First-principles data

SnZnPAs (Pmm2) was studied in PBEsol, where its formation energy equals -0.11 eV/atom.

Within rVV10, CaSn2ZnO4 (P4mm) is found to have an electron effective mass of 0.52 m_e.

RuGa$_3$C$_4$ (Immm) was studied in MACE-MPA-0 (machine-learned potential), where its formation energy equals 0.68 eV/atom.

Within r2SCAN, AlNbO4 (Pbcn) (-1.2% biaxial strain in the (001) plane) is found to have a lattice constant a of 4.424 Å, a lattice constant b of 11.16 Å, a lattice constant c of 4.809 Å, a density of 5.142 g/cm³, a mean distance to the nearest neighbour of 1.880 Å and a shortest distance from Nb to its first shell of neighbours of 1.903 Å.